DFT results

Compound	Functional	Valence band offset ΔE$_v$ (positive if lower in MgO) [eV]	Conduction band offset ΔE$_c$ (positive if lower in MgO) [eV]
cubic aluminum arsenide (110)/cubic magnesium oxide (100) heterostructure, coincidence cell 2	r2SCAN+rVV10 with HSE06 band edges	1.88	-2.83